When a Ca–vacancy defect pair (Ca_Hf–V_O) in m-HfO2 (most favourable atomic arrangement for each defect charge) is calculated with DD-r2SCAN (remark: not checked against measurements), the lowest principal value of the force dipole tensor at defect charge q = 0 (positive when it dilates the crystal) is 6.3 eV, the intermediate eigenvalue of the elastic dipole tensor in charge state 0 (positive for lattice expansion) is 7.6 eV and the largest principal value of the elastic dipole tensor in charge state 0 (positive for lattice expansion) is 8.4 eV.
When an O–Sc defect pair (O_N–Sc_Ga) in GaN (most favourable atomic arrangement for each defect charge) is calculated with HSE06 (remark: not checked against measurements), the lowest principal value of the force dipole tensor at defect charge q = +1, Fermi level at the top of the valence band (positive when it dilates the crystal) is 2.9 eV, the intermediate principal value of the elastic dipole tensor (positive = expansive) for charge state +1, Fermi level at the VBM is 8.5 eV and the largest principal value of the elastic dipole tensor in charge state +1 with the Fermi level at the VBM (positive for lattice expansion) is 10.2 eV.